Relaxed structures from a DFT study of N on O's site near the interface of amorphous Al2O3 on amorphous InGaZn4O7

They can include metastable forms and reference structures, such as a clean host or a free molecule. Learned potentials proposed many of the starting structures, and made any amorphous part.

A periodic cell (Al104Ga22In22NO309Zn88, charge +3, net moment 2 μB), relaxed in HSE06:
546
Lattice="11 11 0 -11 11 0 0 0 25.5228" pbc="T T T"
Zn 3.612 4.405 0.043
Al -7.359 12.358 0.033
Al 3.629 12.359 0.026
Zn 3.58 15.397 0.027
Zn 0.57 1.345 0.185
O -2.415 7.785 0.169
Zn 0.57 12.35 0.171
O -5.438 14.926 0.158
O 5.527 14.885 0.157
O -2.432 18.753 0.179
Al -0.288 4.604 0.341
Zn 2.292 6.962 0.318
Zn -5.901 8.662 0.328
Al -0.302 15.59 0.323
Zn -0.458 7.916 0.41
Zn 5.115 8.641 0.369
Zn 2.248 17.979 0.367
Zn -0.469 18.907 0.4
Ga -4.341 11.511 0.481
Ga 6.654 11.499 0.501
In -3.404 5.846 0.648
O -3.991 9.741 0.554
O 7.013 9.73 0.579
In -3.43 16.823 0.637
O 3.22 8.836 0.758
O -7.781 8.853 0.771
O 3.013 5.621 1.425
O -4.981 7.228 1.386
O 6.037 7.195 1.426
Zn -2.369 13.329 1.376
Zn 8.634 13.291 1.408
O 3.009 16.611 1.425
O -7.012 12.864 1.694
O 3.962 12.881 1.685
O -0.554 1.559 1.826
O -0.566 12.568 1.809
O -3.213 3.975 2.042
O -0.126 4.499 2.125
O 0.865 7.623 2.099
In -3.261 8.46 2.101
In 7.759 8.452 2.113
O -4.099 12.373 2.088
O 6.872 12.361 2.108
O -3.22 15.013 2.053
O -0.123 15.479 2.107
O 0.887 18.597 2.067
In 5.742 14.204 2.236
Zn -6.517 6.539 2.347
In -5.26 14.197 2.253
Zn 4.476 6.529 2.371
Zn 1.368 5.728 2.549
O -2.362 6.587 2.541
Zn -8.634 8.891 2.612
Zn 2.373 8.905 2.579
Zn 1.373 16.696 2.564
O -2.264 17.626 2.6
Zn -0.334 10.907 2.759
Zn 10.72 10.903 2.8
O -1.474 9.352 2.969
O -9.309 10.686 3.042
O 1.663 10.694 3.023
Ga -7.929 11.956 3.037
Ga 3.052 11.975 3.018
O -1.469 20.375 2.957
Zn 0.338 2.807 3.141
Zn 0.331 13.805 3.152
O -6.113 15.872 3.296
O 4.91 15.893 3.285
Zn -0.506 7.695 3.526
Zn -0.532 18.669 3.474
In -2.078 4.826 3.623
O -7.2 7.899 3.62
O 3.79 7.914 3.61
O 6.949 9.565 3.642
In -2.054 15.833 3.643
O -4.042 9.57 3.652
O 2.186 2.449 3.781
O -6.568 11.002 3.816
O 4.373 11.021 3.843
Zn -4.649 11.625 3.823
Zn 6.288 11.634 3.841
O 2.173 13.439 3.805
O 1.948 5.481 4.435
Zn 5.271 8.949 4.427
Zn -5.741 8.963 4.429
O -5.443 13.515 4.358
O 5.511 13.546 4.351
O 1.952 16.428 4.451
In 3.428 3.885 4.587
Ga -2.357 9.98 4.62
Ga 8.639 9.994 4.6
In 3.481 14.857 4.555
O -0.804 3.398 4.68
O -0.795 14.408 4.68
Zn -5.244 5.724 4.838
O 10.276 11.149 4.795
O -0.74 11.16 4.777
Zn -5.246 16.738 4.818
O 0.941 19.354 4.789
O 0.93 8.42 4.879
O -1.054 6.331 5.007
Zn 1.062 10.384 5.037
Zn 2.608 7.325 5.069
O -1.047 17.308 5.094
Zn 2.616 18.268 5.064
Zn -9.956 10.308 5.16
O -3.426 5.002 5.283
O 7.649 11.41 5.345
O -3.432 16.024 5.277
O -3.34 11.384 5.391
O -4.645 7.371 5.57
O 6.335 7.371 5.583
In 0.364 4.85 5.709
Zn -6.679 11.544 5.673
Zn 4.194 11.472 5.727
In 0.377 15.83 5.761
O -2.086 19.632 5.824
Ga -2.874 6.837 5.915
O -2.087 8.629 5.857
Zn -1.6 12.517 5.944
Zn 9.381 12.551 5.89
Ga -2.886 17.869 5.936
O 4.632 4.634 6.052
O -8.544 11.277 6.137
In -4.548 14.246 6.143
O 4.611 15.635 6.071
O -6.008 9.718 6.222
O 5.015 9.738 6.183
O 2.335 11.211 6.239
In 6.402 14.211 6.179
In -0.226 18.947 6.518
In -0.236 7.964 6.581
O 1.766 3.586 6.651
O 1.682 14.594 6.801
Zn 1.468 1.672 6.893
O 3.215 7.708 6.861
Zn -4.395 10.719 6.906
Zn 6.579 10.785 6.872
O 3.238 18.659 6.854
O -5.58 12.443 7.043
O 5.316 12.44 7.038
Zn 1.468 12.665 7.082
O 8.139 13.423 7.137
O -2.807 13.498 7.128
Zn -5.676 8.056 7.212
Zn 5.288 8.127 7.216
Zn -8.103 9.593 7.29
O 0.507 6.144 7.419
Zn 2.723 9.576 7.439
O 0.83 20.476 7.355
O 0.509 17.202 7.476
O -0.313 1.472 7.558
O -0.353 12.428 7.644
O -2.331 6.804 7.747
O 0.744 9.316 7.726
O -2.387 17.881 7.797
Zn 4.637 5.113 7.924
Zn 4.607 16.07 7.973
Zn 2.235 6.823 8.242
O -4.799 15.019 8.191
O 6.183 14.986 8.205
Zn 2.293 17.81 8.279
O 6.669 9.604 8.407
Zn -1.357 2.81 8.521
Ga 1.899 3.808 8.494
O -5.445 6.696 8.548
O 5.549 6.75 8.548
O -4.22 9.581 8.454
Zn -6.816 12.161 8.52
Zn 0.025 21.781 8.477
Zn 4.164 12.188 8.591
Zn -1.326 13.858 8.553
Ga 1.873 14.849 8.641
Zn -0.011 10.795 8.678
Zn -4.082 13.279 8.684
Zn -3.74 5.56 8.828
Zn 6.935 13.303 8.781
Zn -3.758 16.619 8.751
Zn -0.822 5.666 8.937
O -7.128 10.269 8.868
O 3.754 10.297 8.945
O -8.461 13.119 8.901
O 3.057 5.1 9.05
O 2.497 13.13 8.961
Zn -0.787 16.761 8.96
In -2.638 8.432 9.119
In 8.157 8.46 9.212
O 3.061 16.135 9.164
O -2.259 15.501 9.328
O 0.359 3.977 9.441
O -2.264 4.376 9.36
O 9.524 10.013 9.567
O 0.308 15.04 9.562
O -1.58 10.119 9.741
O -5.364 12.363 9.887
O 2.211 18.753 9.925
O 2.372 7.621 9.951
Zn 5.59 10.218 10.033
O 5.659 12.325 9.954
Zn -5.273 10.184 10.052
O -9.819 10.89 10.116
O 8.536 12.914 10.066
O -2.534 13.056 10.083
O -0.651 7.095 10.248
O 1.087 10.973 10.307
O -3.491 7.077 10.429
Zn -5.476 7.203 10.408
Zn 5.416 7.314 10.371
O -3.563 18.001 10.55
O -0.639 17.986 10.476
In -8.11 9.581 10.579
In 2.745 9.593 10.694
Ga 8.518 11.206 10.687
Ga -2.5 11.379 10.825
In -8.957 12.635 10.902
Zn 3.302 5.217 11.031
In 2.065 12.692 11.032
Ga -2.695 14.716 10.963
Ga -2.625 3.572 11.11
Ga 0.975 7.24 11.053
O -6.238 8.806 11.22
O 7.251 10.015 11.155
Ga 1.036 18.21 11.189
Zn -0.138 20.95 11.166
O 4.689 8.864 11.254
Zn 3.447 16.068 11.274
Zn 0.295 4.295 11.415
Zn -0.297 9.992 11.433
Ga -5.627 13.365 11.356
Ga 5.359 13.422 11.396
O 6.571 14.826 11.36
O -3.943 10.528 11.469
O 3.669 14.146 11.521
O -7.32 14.2 11.467
O -4.468 14.808 11.454
Zn 0.235 15.446 11.571
Zn -2.078 6.916 11.765
O -7.641 11.266 11.776
O 3.377 11.277 11.846
Zn -2.069 17.817 11.818
O -1.494 4.857 11.862
O 4.751 6.159 11.892
O 1.58 5.716 12.024
O -6.052 6.103 11.984
O 1.107 8.788 12.028
O 0.554 2.465 12.084
O -1.696 15.829 12.057
O 1.69 16.727 12.111
O 9.627 11.037 12.158
O -1.302 11.464 12.198
O 0.653 13.677 12.222
O 0.869 19.735 12.163
O -1.647 8.666 12.645
Zn -4.739 16.342 12.581
Zn -4.542 5.206 12.815
O 8.433 13.446 12.835
Ga -0.934 1.632 12.985
Zn -6.23 7.835 12.977
Zn 4.638 7.897 12.984
Zn -3.315 9.539 12.98
Zn 7.57 9.508 12.975
O -5.537 12.536 13.1
O 5.59 12.541 13.091
Ga -0.853 12.947 13.212
O -2.684 13.545 13.203
Al -7.053 11.491 13.397
Al 4.062 11.497 13.421
Zn -7.295 14.272 13.406
O -2.183 18.949 13.47
O -3.027 6.239 13.621
Zn -0.027 8.614 13.704
Zn -1.405 5.194 13.802
Zn -0.177 19.426 13.797
O 2.927 7.527 13.862
O 3.063 18.57 13.858
Al 1.847 6.114 13.957
Zn -2.211 15.423 13.973
O 6.25 8.333 14.116
O -4.591 8.396 14.14
O -8.065 12.669 14.117
Ga 7.12 13.189 14.131
Zn 4.347 14.215 14.07
Al 2.091 17.088 14.062
O 2.596 4.502 14.233
O 0.1 6.689 14.163
Ga -3.966 12.673 14.165
Zn 1.589 13.677 14.157
O 2.783 15.434 14.248
O -3.794 16.561 14.237
Zn 1.244 2.572 14.279
O 3.192 12.653 14.304
O 6.265 14.932 14.34
O -0.435 3.744 14.449
O -6.792 10.021 14.362
O 4.187 9.972 14.382
O 0.238 12.195 14.417
O -0.551 14.706 14.446
O 0.406 17.689 14.384
O -0.08 1.111 14.453
O 7.138 10.724 14.472
O -3.803 10.803 14.648
O 1.17 20.595 14.815
Al -8.197 8.937 14.938
O 1.222 9.594 14.891
Al -3.354 18.369 14.9
Al -3.368 7.314 15.012
Al 2.836 8.877 14.98
N -5.46 14.298 15.178
Al -5.23 9.753 15.296
Al 5.789 9.795 15.255
Al -10.774 10.868 15.589
Al 0.381 10.992 15.601
O -1.829 7.811 15.838
O 7.814 12.738 15.784
O 1.679 6.062 15.91
O 9.595 10.144 15.947
O -3.227 12.893 15.928
O -6.247 13.714 15.926
Al -4.84 16.224 15.895
O 4.38 5.472 16.006
Al 0.011 6.766 16.004
O -1.295 10.423 15.998
Al 8 10.965 16.035
O 4.493 16.645 16.036
Al 2.705 4.6 16.085
O 4.612 14.205 16.14
Al -0.146 14.791 16.131
Al 5.993 15.671 16.055
O 2.078 17.05 16.079
Al -0.326 3.78 16.171
O 6.528 6.879 16.24
Al -2.844 11.209 16.161
O 1.563 14.243 16.235
Al 3.077 15.396 16.151
Al 0.43 17.675 16.153
O -1.991 18.372 16.212
O 1.443 3.253 16.261
O -4.029 6.289 16.265
O -0.968 5.409 16.599
O 3.259 8.324 16.595
O -7.793 8.521 16.578
O -5.607 11.06 16.604
O 5.327 11.171 16.593
O -4.53 8.832 16.685
O 6.864 9.283 16.67
O -3.377 15.496 16.749
O -0.541 16.385 16.792
O -3.571 4.031 17.01
Al -1.215 8.976 17.024
O -10.139 11.515 17.013
O 0.363 8.18 17.096
O 0.893 11.554 17.098
Al 4.829 12.796 17.142
O 0.375 19.19 17.12
Al -1.313 19.777 17.071
O -1.095 13.896 17.23
O -1.136 2.795 17.307
Al 3.653 6.471 17.447
Al 3.534 17.424 17.407
Al 1.583 1.965 17.512
Al -5.999 12.526 17.49
Al 1.634 13.006 17.544
Al -2.941 13.828 17.499
Al -2.193 16.669 17.485
Al -2.514 5.329 17.559
Al 7.974 13.354 17.572
O 3.05 4.721 17.849
Al -4.569 7.393 17.801
Al 6.503 7.619 17.847
O -3.26 10.914 17.832
O 7.808 11.283 17.831
Al 1.967 8.591 17.85
O -7.717 12.537 17.912
O 3.14 15.673 17.948
Al 1.982 19.681 17.851
Al -4.857 10.14 18.003
Al 6.173 10.435 18.046
O 3.288 12.527 17.959
O 6.137 13.324 18.241
O -4.767 13.624 18.163
O -5.956 6.523 18.442
O 5.119 6.592 18.451
O -3.222 6.592 18.609
O 2.502 7.148 18.631
O -3.164 17.702 18.581
O 2.484 18.212 18.625
O -1.467 9.446 18.701
O -1.557 20.436 18.704
O 2.276 10.008 18.819
O 1.12 2.928 18.91
O -8.746 10.068 18.864
O 1.112 13.962 18.921
O 5.923 8.918 18.976
O -2.202 12.941 19.041
O -1.852 15.603 19.023
Al -0.801 3.099 19.146
O -1.789 4.61 19.11
O -5.112 8.807 19.083
Al -0.771 14.11 19.087
O -5.849 11.336 19.169
Al -2.02 11.18 19.261
Al 8.996 11.199 19.323
Al 3.357 11.335 19.261
Al -7.676 11.384 19.282
O 8.805 12.967 19.254
Al 2.502 4.161 19.412
O 5.121 11.189 19.396
Al 2.54 15.179 19.502
Al 5.763 14.111 19.748
Al -5.229 14.216 19.758
O -4.52 4.703 20.084
O 1.2 5.269 20.071
Al -5.782 5.935 20.098
Al 5.236 6.01 20.11
O 0.772 8.4 20.121
Al -0.956 8.502 20.081
O -7.045 14.148 20.053
O 3.964 14.115 20.133
O -4.503 15.78 20.092
O 1.168 16.308 20.057
Al -2.785 16.657 20.129
O 0.761 19.433 20.136
Al -0.966 19.53 20.088
Al -2.782 5.624 20.175
Al 2.088 6.942 20.337
O -0.305 11.278 20.259
O 10.702 11.259 20.277
Al 2.058 17.962 20.332
Al 1.208 10.14 20.408
O -1.651 7.011 20.483
Al 5.035 8.72 20.54
Al -9.79 10.153 20.451
O -1.598 17.998 20.474
O 3.627 5.62 20.648
Al -5.979 8.642 20.607
O -3.219 10.832 20.556
O 7.764 10.796 20.583
O 3.593 16.598 20.65
O 2.455 11.418 20.775
O -8.542 11.46 20.809
Al -4.836 11.432 20.893
O -0.461 14.067 20.925
O -0.393 3.04 20.966
O -7.695 8.352 20.999
O 3.325 8.363 20.964
Al 6.142 11.395 20.958
O -5.108 13.14 21.135
O -5.137 7.182 21.207
O 5.892 7.268 21.163
O 5.94 13.119 21.196
Al 0.652 4.355 21.442
Al 0.588 15.393 21.418
O -1.444 9.205 21.65
O -5.756 10.087 21.565
Al -0.231 1.439 21.692
O 5.303 10.009 21.674
Al -0.236 12.463 21.651
O -1.446 20.201 21.665
Al -6.815 13.696 21.84
Al 4.28 13.653 21.867
O -2.584 5.549 22.041
O 2.195 14.781 22.039
O -2.609 16.574 22.013
O 2.279 3.735 22.061
O 1.864 6.636 22.131
O 1.843 17.647 22.14
Al -1.952 7.296 22.204
Al -2.555 10.508 22.216
Al 8.425 10.483 22.247
Al -1.943 18.305 22.195
O 0.979 10.065 22.345
O -10.037 10.102 22.367
Al 3.333 5.368 22.514
O 9.253 12.132 22.53
O -1.747 12.155 22.506
Al 3.297 16.348 22.515
Al -8.64 11.347 22.607
Al 2.361 11.33 22.564
Al 2.994 8.096 22.733
Al -8.02 8.073 22.762
O -7.037 12.19 22.767
O 3.969 12.158 22.765
O -6.257 15.118 22.805
O 4.726 15.102 22.835
O -4.161 11.361 22.921
O 1.081 12.626 22.913
O 1.082 1.639 22.961
O -0.15 4.807 22.972
O -3.346 7.935 23.016
O 7.663 7.965 23.002
O 6.846 11.345 22.976
O -0.203 15.834 22.954
O 4.243 6.867 23.142
Al -5.011 7.228 23.093
Al 6.001 7.266 23.067
O -6.777 6.843 23.173
Al -1.997 4.581 23.346
O -0.54 7.499 23.273
Al -5.938 10.606 23.348
Al -2.028 15.606 23.328
O -0.547 18.509 23.289
Al -0.362 9.318 23.356
Al 5.069 10.572 23.396
O -3.425 14.405 23.378
O 7.588 14.396 23.414
Al -0.366 20.324 23.38
O -7.731 9.868 23.479
O 3.272 9.862 23.485
Al -3.091 12.686 23.519
Al 7.916 12.674 23.546
Al 0.847 6.368 23.648
Al 0.834 17.362 23.653
Al 1.675 3.289 23.796
Al 1.654 14.279 23.759
O -2.024 9.972 23.881
O 8.979 9.961 23.911
O -5.233 8.913 24.036
Al -4.931 15.246 23.98
Al 6.066 15.23 24.004
O 2.32 5.114 24.086
O 5.78 8.888 24.089
O 2.289 16.101 24.086
O -4.453 5.894 24.222
O 1.955 7.883 24.199
O -4.445 16.911 24.188
O 1.947 18.884 24.223
Al -3.276 8.906 24.543
Al 7.72 8.895 24.561
O 3.016 13.741 24.751
O -7.953 13.758 24.775
Al -8.865 9.584 25.008
Al 2.134 9.582 24.993
O 0.426 3.183 25.119
O -1.891 4.766 25.12
O 0.314 9.551 25.066
O -5.931 11.435 25.054
O 5.059 11.42 25.081
O 0.394 14.17 25.076
O -1.917 15.748 25.115
O 0.314 20.557 25.086
O -2.983 12.49 25.24
O 8.021 12.471 25.268
O 0.382 6.166 25.421
O 0.356 17.154 25.414
O -8.804 11.335 25.496
O 2.189 11.324 25.515
